Within PBEsol+D3(BJ), CdHgS2 (space group I-42d, #122) is found to have a theoretical minimum direct energy gap of 0.168 eV. Within HISS, α-Ti (space group P63/mmc, #194) (+2.4% equibiaxial strain in (10-10), other strain components zero) (remark: without LO-TO splitting) is found to have a highest optical phonon frequency at Γ of 190 cm⁻¹. Within r2SCAN+D3(BJ)-ATM, InSbF6 (space group C2/m, #12) ([100], [010] shear strain component = +2.25%) (remark: doubtful: the cells may differ in a second way, such as a distortion that only some of them made, so their differences needn't come from the stated change) is found to have a theoretical band-gap energy of 3.45 eV. Within DFT (LDA), ScAuIn (space group F-43m, #216) (remark: without LO-TO splitting) is found to have a highest optical phonon frequency at Γ of 201 cm⁻¹.